DFT results

Al(Me-amd)I2 adsorbed on Al/Cu-terminated η2-CuAl(001) (axes b < c < a), Me-amd: N,N'-dimethylacetamidinate; rev-vdW-DF2; zero-point energy change on adsorption: 0.01 eV; net Bader charge on the adsorbate: -1.72 e; work function change on adsorption (one adsorbate per 1.23 nm²): -0.10 eV; highest harmonic wavenumber of the adsorbate: 3015 cm-1